Computed values

Zr$_2$CrMn$_2$Fe in C2/m, #12 / r²SCAN (remark: doubtful) / density 6.958 g cm⁻³ / mean nearest-neighbor separation 2.671 Å / a 8.686 Å / lattice parameter b 5.255 Å / lattice constant c 5.037 Å / lattice angle β of the conventional cell 123.8 degrees
In$_3$GaTeSe$_3$ in Pm, #6 / GGA-PBEsol (remark: doubtful: it relaxed to a cell whose proportions differ from the given one's by over 8%) / direction-averaged optical dielectric constant 16.41 / static refractive index n(0) averaged over directions 4.050